DFT results

(100)-oriented MgPb2Sn2Se5 surface (space group Imm2), 8.3 Å film; HSEsol; electron affinity 3.3 eV
(110)-oriented BaCuAs surface (space group I4_1md), 4.7 Å film; PBEsol; electron affinity 2.7 eV
In5NP2Sb2 (space group Cm); HSE06; mean density of states in a window of roughly ±0.4 eV centred on EF 0.078 states/eV per atom
ZrTi2SnS8 (space group P3m1), S-site Cl (site 2 of 8), 1 in 24; r2SCAN+rVV10; energy of substitution -0.4 eV
BeZn3S2Se2 (space group Cmm2), neutral Zn vacancy (site 2 of 2), 32-atom cell, from the pure elements; r²SCAN; energy of formation 4.0 eV
ScAgZn2 (space group Fm-3m); HSE12s; mean density of states in a window of roughly ±0.2 eV centred on EF 0.315 states/eV per atom; mean magnitude of the group velocity on the Fermi surface 7.064 10⁵ m/s
GeSi5 (space group R3), neutral Si-on-Ge antisite (site 1 of 2), 48-atom cell; r²SCAN; average outward displacement of the defect's nearest neighbors -0.034 Å; maximum host-atom displacement 0.034 Å
HfTiGaC (space group P-3m1), C-site B (next to 6 Ti), 1 in 8; r²SCAN; lattice parameter a 3.195 Å; unit-cell edge length c 13.66 Å; average of the 6 shortest interatomic distances from the doping site 2.199 Å; relative change in volume per atom 0.901 %
Cs2LiMnO4 (space group Cmc21); HSE03; calculated largest eigenvalue gap in the neighborhood of the Fermi level 3.410 eV; calculated E_LUMO − E_HOMO 3.410 eV; max. atomic spin moment ms 1.629 μ_B
CoNiCu2 (space group P-6m2); EAM (force field); volume per atom 12 Å3/atom
YO (space group R-3m); HSE06; calculated E_LUMO − E_HOMO 0.033 eV
Rh2Ni2AsP (space group P4mm), Rh-site Cu (next to 1 P), 1 in 8; r²SCAN; lattice parameter a 3.545 Å; unit-cell edge length c 5.987 Å; mean distance between the dopant and the closest atom 2.282 Å; relative change in volume per atom 0.499 %